Simulation summary

monoclinic hafnia, $\mathrm{V_{O}}$-$\mathrm{Ca_{Hf}}$ pair, defect charge -1, S = 1/2, O position (3 × Hf, d$_{avg}$ = 2.08 Å), ~C1 point symmetry / r2SCAN on HSE06 geometries / spin population summed over all Ca atoms: 0.12 electrons / spin population summed over all Hf atoms: 0.57 electrons / spin population summed over all O atoms: 0.30 electrons